{"formula": "clean Ge(001)-2×1", "case": "band of the Ge-H stretch of GeH bonded to three Ge (one mode per cell) at the reacting site after the step PH3(g) → PH2* + H* (at the two atoms of one dimer (bare Ge and bare Ge)), 2.6 nm² cell", "xc": "DFT (PBEsol)", "remark": "the product may have lower forms", "average length of the bonds undergoing the stretching vibration [angstrom]": 1.551}
{"formula": "wurtzite OZn", "case": "Mn substitutional on Zn (MnZn), defect charge +1, spin moment 4 μB, concentration 1·10²⁰ cm⁻³, neglecting scattering by free electrons and holes", "xc": "PBEsol (partly with r²SCAN force constants) + T-matrix and Boltzmann transport", "remark": "the same calculation in r2SCAN missed its lab check on dopants that give free carriers; leaves out scattering by the defect's spin or reorientation; from a small supercell, whose images affect the defect strongly; sensitive to a small gap between the defect's levels", "mean rate of pure mass-difference scattering of phonons by defects at 1.5 THz [ns⁻¹]": 0.026, "mean rate of pure mass-difference scattering of phonons by defects at 2 THz [ns⁻¹]": 0.094, "mean rate of pure mass-difference scattering of phonons by defects at 3 THz [ns⁻¹]": 1.3, "mean rate of pure mass-difference scattering of phonons by defects at 4 THz [ns⁻¹]": 2.4}